Simulation summary

amorphous InGaZnO4, O atom (neighbours Zn at 1.94 Å (which has 4 O), Zn at 1.95 Å (4 O), Zn at 2.06 Å (5 O), In at 2.51 Å (6 O); 3.32 Å from the defect) at an O vacancy (charge 0; the missing O was bonded to 2 In and 2 Zn; nearest metals In at 1.7 Å, Zn at 1.8 Å, In at 2.4 Å, Ga at 3.0 Å and Zn at 3.5 Å), 1 eV broadening, energy scale calibrated to ZnO's measured peak by r²SCAN with a full core hole (remark: not checked against measurements; a learned potential made the glass; includes a lasting rearrangement of the glass) → O K-edge XAS peak cross-section (1st of 2 peaks) 0.85 Mb, oxygen K-edge photoabsorption cross section at peak 2 of 2 1.04 Mb
amorphous In-Ga-Zn oxide (In:Ga:Zn = 2:1:2), O atom (neighbours Ga at 1.80 Å (which has 4 O), In at 2.11 Å (5 O), In at 2.17 Å (5 O); 1.6 Å from the defect) at an O vacancy (charge +2; the missing O was bonded to 2 In, 1 Ga and 1 Zn; nearest metals Zn at 2.0 Å, Ga at 2.4 Å, In at 2.4 Å, In at 2.4 Å and Zn at 3.2 Å), 1 eV broadening, energy scale calibrated to ZnO's measured peak by r²SCAN with half a core hole (remark: not checked against measurements; a learned potential made the glass; includes a lasting rearrangement of the glass) → O K-edge XAS peak cross-section (1st of 4 peaks) 1.08 Mb, oxygen K-edge photoabsorption cross section at peak 2 of 4 1.09 Mb, O K-edge absorption cross section at the 3rd of 4 peaks 0.59 Mb, O K-edge XAS intensity at the top of peak 4 of 4 (as a cross section) 0.63 Mb
amorphous In-Ga-Zn-O (In:Ga:Zn = 5:1:3), O atom (neighbours In at 2.03 Å (which has 6 O), In at 2.08 Å (6 O), Zn at 2.11 Å (5 O), In at 2.27 Å (6 O)), non-defective cell, melt-quench realization 2, spectrum broadened by 1 eV, photon energies calibrated using the experimental ZnO peak by r²SCAN with a full core hole (remark: not checked against measurements; a learned potential made the glass) → O K-edge XAS peak cross-section (1st of 4 peaks) 1.08 Mb, oxygen K-edge photoabsorption cross section at peak 2 of 4 0.75 Mb, O K-edge absorption cross section at the 3rd of 4 peaks 0.60 Mb, O K-edge XAS intensity at the top of peak 4 of 4 (as a cross section) 0.60 Mb
Ga2O3 in the amorphous phase, O atom (neighbours Ga at 1.84 Å (which has 4 O), Ga at 1.89 Å (4 O), Ga at 2.01 Å (6 O)), non-defective cell, melt-quench realization 3, spectrum broadened by 1 eV, photon energies calibrated using the experimental ZnO peak by r²SCAN with half a core hole (remark: not checked against measurements; a learned potential made the glass) → O K-edge XAS peak cross-section (1st of 4 peaks) 0.94 Mb, oxygen K-edge photoabsorption cross section at peak 2 of 4 1.08 Mb, O K-edge absorption cross section at the 3rd of 4 peaks 1.10 Mb, O K-edge XAS intensity at the top of peak 4 of 4 (as a cross section) 0.46 Mb